First-principles data

With PBEsol+D3(BJ), we obtain for a boron dopant on a silicon site (B(Si)) (site 1 of 2) in MgCdSi2P4 in I-4 (1 in every 8 substituted) a calculated maximum gap around the Fermi energy of 1.240 eV and a calculated electronic gap between occupied and empty levels of 0.000 eV.
Calculations on a (111) surface slab of MoO2 (slab thickness of about 8 Å) with DFT (LDA) (remark: doubtful) yield a magnetic moment of 0.21 μ_B/atom.